Computed values

Crystal, System, Functional, Remark, Proportion of Lu 5d character in the extra electron's orbital in the optimised anion structure [%], Contribution from outside the free atoms' occupied shells to the extra electron's orbital in the optimised anion [%], RMS radius of the excess-electron orbital in the relaxed anion [angstrom]
gaseous LuCl, name: lutetium monochloride, ωB97M-V//ωB97X-D3(BJ), more diffuse functions might bind the anion more, 19, 81, 3.9